a-InGaZnO4 (cooling rate 3 K/ps), Zn atom (neighbours O at 1.89, 1.94, 2.11 and 2.13 Å; nearest metal Ga at 2.73 Å; 3.78 Å from the defect) at an O vacancy (charge +2; the missing O was bonded to 2 Ga and 1 Zn; nearest metals Ga at 1.9 Å, Zn at 1.9 Å, Ga at 2.0 Å, Zn at 3.2 Å and Zn at 3.3 Å) by DFT-r2SCAN (remark: such values missed their lab check; a learned potential made the glass) -> nuclear quadrupole coupling constant C_Q of ⁶⁷Zn -26.8 MHz, EFG asymmetry parameter η 0.78
a-InGaZnO (In:Ga:Zn = 1:1:4), Zn atom (bonded to 4 O; 3.21 Å from the defect) at an O vacancy holding two H (charge +2; as one H on metal and a hydroxyl; the missing O was bonded to 1 Ga and 2 Zn; nearest metals Ga at 1.8 Å, Zn at 1.9 Å, Zn at 2.9 Å, Ga at 3.3 Å and Zn at 3.4 Å) by DFT-r2SCAN (remark: such values missed their lab check; a learned potential made the glass; the sign means little, as η is near 1) -> nuclear quadrupole coupling constant C_Q of ⁶⁷Zn 14.0 MHz, EFG asymmetry parameter η 0.98
a-InGaZnO (In:Ga:Zn = 2:3:1), Zn atom (bonded to 5 O; 3.86 Å from the defect) at an O vacancy holding one H (charge -1; as H on metal; the missing O was bonded to 1 In, 2 Ga and 1 Zn; nearest metals Zn at 1.5 Å, Ga at 1.8 Å, Ga at 2.1 Å, Zn at 2.6 Å and In at 3.6 Å) by HSE06 on r2SCAN geometries (remark: such values missed their lab check; a learned potential made the glass; metals trap two of the electrons, and in HSE06 such forms are almost never as stable as charge +1; the sign means little, as η is near 1) -> nuclear quadrupole coupling constant C_Q of ⁶⁷Zn 19.0 MHz
a-InGaZnO (In:Ga:Zn = 1:3:2), Zn atom (bonded to 5 O; 2.52 Å from the defect) at interstitial H (charge +1; as a hydroxyl; nearest metals Ga at 2.4 Å, Zn at 2.5 Å, Zn at 2.8 Å, Zn at 2.9 Å and Zn at 2.9 Å) by HSE06 on r2SCAN geometries (remark: such values missed their lab check; a learned potential made the glass) -> nuclear quadrupole coupling constant C_Q of ⁶⁷Zn -5.0 MHz
amorphous In-Ga-Zn oxide (In:Ga:Zn = 2:1:1), Zn atom (bonded to 3 O at 1.90 to 1.94 Å), defect-free, quenched sample 3 by HSE06 on r2SCAN geometries (remark: such values missed their lab check; a learned potential made the glass) -> nuclear quadrupole coupling constant C_Q of ⁶⁷Zn 53.9 MHz
a-InGaZnO (In:Ga:Zn = 3:1:1), Zn atom (bonded to 5 O at 1.91 to 2.25 Å), defect-free quenched configuration #4 by DFT-r2SCAN (remark: such values missed their lab check; a learned potential made the glass; the sign means little, as η is near 1) -> nuclear quadrupole coupling constant C_Q of ⁶⁷Zn 17.8 MHz, EFG asymmetry parameter η 0.94
amorphous In-Ga-Zn oxide (In:Ga:Zn = 4:2:3), Zn atom (bonded to 4 O at 1.92 to 2.03 Å), defect-free, quenched sample 2 by r2SCAN with semicore states (remark: such values missed their lab check; a learned potential made the glass) -> nuclear quadrupole coupling constant C_Q of ⁶⁷Zn 17.0 MHz
amorphous In-Zn mixed oxide with a molar In-to-Zn ratio of 1:3, Zn atom (bonded to 4 O; 3.80 Å from the defect) at an O vacancy (charge 0; the missing O was bonded to 1 In and 3 Zn; nearest metals Zn at 1.7 Å, In at 1.9 Å, Zn at 2.1 Å, Zn at 2.4 Å and Zn at 3.2 Å) by DFT-r2SCAN (remark: such values missed their lab check; a learned potential made the glass; it may ionize in a larger cell; the sign means little, as η is near 1) -> nuclear quadrupole coupling constant C_Q of ⁶⁷Zn 14.1 MHz, EFG asymmetry parameter η 0.94
amorphous In-Zn mixed oxide with a molar In-to-Zn ratio of 1:5, Zn atom (bonded to 5 O; 2.73 Å from the defect) at interstitial H (charge +1; as a hydroxyl; nearest metals Zn at 2.4 Å, Zn at 2.4 Å, Zn at 2.6 Å, Zn at 2.7 Å and Zn at 2.7 Å) by DFT-r2SCAN (remark: such values missed their lab check; a learned potential made the glass) -> nuclear quadrupole coupling constant C_Q of ⁶⁷Zn 15.7 MHz, EFG asymmetry parameter η 0.80
amorphous Ga-Zn mixed oxide with a molar Ga-to-Zn ratio of 1:1, Zn atom (bonded to 4 O; 2.65 Å from the defect) at an O vacancy holding one H (charge +1; as H on metal; the missing O was bonded to 1 Ga and 3 Zn; nearest metals Zn at 1.7 Å, Zn at 1.8 Å, Zn at 2.6 Å, Ga at 3.2 Å and Ga at 3.2 Å) by DFT-r2SCAN (remark: such values missed their lab check; a learned potential made the glass; includes a lasting rearrangement of the glass) -> nuclear quadrupole coupling constant C_Q of ⁶⁷Zn 28.5 MHz, EFG asymmetry parameter η 0.73
a-InGaZnO (In:Ga:Zn = 3:1:2), Zn atom (bonded to 5 O; 2.45 Å from the defect) at interstitial H (charge -1; as H on metal; nearest metals In at 1.7 Å, Zn at 2.4 Å, Zn at 2.4 Å, Zn at 2.5 Å and In at 2.8 Å) by HSE06 on r2SCAN geometries (remark: such values missed their lab check; a learned potential made the glass; usually not the lowest form at this charge) -> nuclear quadrupole coupling constant C_Q of ⁶⁷Zn 27.3 MHz
a-InGaZnO (In:Ga:Zn = 1:3:6), Zn atom (bonded to 4 O; to 5 O without the defect; 3.75 Å from the defect) at interstitial H (charge -1; as H on metal; nearest metals Zn at 1.7 Å, In at 1.9 Å, Zn at 2.8 Å, Zn at 2.9 Å and Zn at 3.2 Å) by LAK on r2SCAN geometries (remark: such values missed their lab check; a learned potential made the glass; usually not the lowest form at this charge) -> nuclear quadrupole coupling constant C_Q of ⁶⁷Zn -17.3 MHz
amorphous Ga-Zn mixed oxide with a molar Ga-to-Zn ratio of 1:2, Zn atom (bonded to 4 O; 3.41 Å from the defect) at an O vacancy (charge +2; the missing O was bonded to 2 Ga and 2 Zn; nearest metals Ga at 2.1 Å, Zn at 2.4 Å, Zn at 2.8 Å, Ga at 3.0 Å and Zn at 3.4 Å) by DFT-r2SCAN (remark: such values missed their lab check; a learned potential made the glass; includes a lasting rearrangement of the glass) -> nuclear quadrupole coupling constant C_Q of ⁶⁷Zn 24.6 MHz, EFG asymmetry parameter η 0.73
a-InGaZnO (In:Ga:Zn = 5:1:6), Zn atom (bonded to 3 O; to 4 O without the defect; 1.83 Å from the defect) at an O vacancy (charge 0; the missing O was bonded to 2 In and 2 Zn; nearest metals In at 1.6 Å, Zn at 1.8 Å, Zn at 2.1 Å, In at 2.3 Å and Ga at 3.7 Å) by DFT-r2SCAN (remark: such values missed their lab check; a learned potential made the glass; the sign means little, as η is near 1) -> nuclear quadrupole coupling constant C_Q of ⁶⁷Zn 27.5 MHz, EFG asymmetry parameter η 0.91
amorphous Ga-Zn mixed oxide with a molar Ga-to-Zn ratio of 5:1, Zn atom (bonded to 4 O; 3.60 Å from the defect) at an O vacancy (charge 0; the missing O was bonded to 3 Ga; nearest metals Ga at 1.5 Å, Ga at 1.9 Å, Ga at 2.5 Å, Ga at 3.1 Å and Ga at 3.5 Å) by DFT-r2SCAN (remark: such values missed their lab check; a learned potential made the glass) -> nuclear quadrupole coupling constant C_Q of ⁶⁷Zn 37.9 MHz, EFG asymmetry parameter η 0.78
a-InGaZnO (In:Ga:Zn = 1:1:2), Zn atom (bonded to 4 O and 1 H; to 4 O without the defect; 1.93 Å from the defect) at interstitial H (charge -1; as H on metal; nearest metals Ga at 1.6 Å, Zn at 1.9 Å, Zn at 2.3 Å, In at 3.0 Å and Zn at 3.2 Å) by DFT-r2SCAN (remark: such values missed their lab check; a learned potential made the glass; usually not the lowest form at this charge; includes a lasting rearrangement of the glass) -> nuclear quadrupole coupling constant C_Q of ⁶⁷Zn -7.3 MHz, EFG asymmetry parameter η 0.64
amorphous In-Zn mixed oxide with a molar In-to-Zn ratio of 1:1, Zn atom (bonded to 4 O at 1.92 to 2.10 Å), defect-free quenched configuration #1 by LAK on r2SCAN geometries (remark: such values missed their lab check; a learned potential made the glass) -> nuclear quadrupole coupling constant C_Q of ⁶⁷Zn -20.3 MHz
amorphous In-Zn oxide (In:Zn = 1:2), Zn atom (bonded to 3 O; to 4 O without the defect; 2.00 Å from the defect) at an O vacancy (charge 0; the missing O was bonded to 2 In and 3 Zn; nearest metals Zn at 2.0 Å, In at 2.0 Å, Zn at 2.1 Å, In at 2.2 Å and Zn at 2.5 Å) by DFT-r2SCAN (remark: such values missed their lab check; a learned potential made the glass; it may ionize in a larger cell) -> nuclear quadrupole coupling constant C_Q of ⁶⁷Zn 17.9 MHz, EFG asymmetry parameter η 0.42
a-InGaZnO (In:Ga:Zn = 5:1:3), Zn atom (bonded to 4 O; 2.36 Å from the defect) at interstitial H (charge -1; as a hydroxyl; nearest metals Zn at 2.4 Å, Zn at 2.4 Å, In at 2.7 Å, In at 2.7 Å and Ga at 2.7 Å) by LAK on r2SCAN geometries (remark: such values missed their lab check; a learned potential made the glass; it may ionize in a larger cell; metals trap two of the electrons, and in HSE06 such forms are almost never as stable as charge +1) -> nuclear quadrupole coupling constant C_Q of ⁶⁷Zn -25.6 MHz